{"compound": "PdTi2Si2(100)", "space_group": "P4/mbm, no. 127", "system": "9.3 Å thick layer", "method": "MACE-MPA-0 (machine-learned potential)", "surface energy [J/m2]": 2.00}
{"compound": "NpO2(110)", "space_group": "Fm-3m, no. 225", "system": "9.4 Å thick layer", "method": "TASK", "largest spin moment on one atom [μB]": 3.234}
{"compound": "Cu2AgY5", "space_group": "I4/mcm, no. 140", "system": "neutral carbon interstitial defect (C_i), 32-atom simulation cell", "method": "GGA-PBEsol", "density of states within about 0.4 eV of the Fermi level [states/eV per atom]": 1.100}
{"compound": "Ni3Sb", "space_group": "I4/mmm, no. 139", "method": "r2SCAN meta-GGA", "computed band gap [eV]": 0.00}
{"compound": "SrSiBi2O8", "space_group": "P-3, no. 147", "method": "PET-OMAD-S (machine-learned potential)", "remark": "doubtful: the cell is unstable against strain in DFT", "elastic constant C11 [GPa]": 71.36, "elastic constant C12 [GPa]": 53.60, "elastic constant C13 [GPa]": 24.93, "elastic constant C33 [GPa]": 63.38, "elastic constant C44 [GPa]": -12.17}
{"compound": "ScAsS(100)", "space_group": "P4/nmm, no. 129", "system": "9.1 Å thick layer", "method": "r²SCAN+D3(BJ)-ATM", "work function [eV]": 5.04}
{"compound": "Ir2TaScCa", "space_group": "I-4m2, no. 119", "method": "HSE06 hybrid DFT", "computed band gap [eV]": 0.00}
{"compound": "ZnBa2O3", "space_group": "C2/c, no. 15", "system": "germanium-on-zinc substitution (Ge_Zn), sublattice concentration 1/4", "method": "HSE06 hybrid DFT", "computed widest gap near the Fermi level [eV]": 3.216, "computed gap between filled and empty levels [eV]": 3.216}
{"compound": "ZnAg2La", "space_group": "R-3m, no. 166", "method": "OFR2", "density of states within about 0.2 eV of the Fermi level [states/eV per atom]": 0.727, "mean Fermi velocity [10⁵ m/s]": 4.704}
{"compound": "V4MgCaO10", "space_group": "Amm2, no. 38", "method": "r2SCAN meta-GGA", "remark": "doubtful", "hole mass (harmonic mean over directions) [m_e]": 7.774}
{"compound": "ZnPbS2", "space_group": "P3m1, no. 156", "system": "chlorine-on-sulfur substitution (Cl_S) (site 4 of 4), sublattice concentration 1/16", "method": "r²SCAN+rVV10", "substitution energy [eV]": 0.01}
{"compound": "Pt3Zn2", "space_group": "R-3m", "method": "r²SCAN+SOC", "density of states within about 0.2 eV of the Fermi level [states/eV per atom]": 0.489}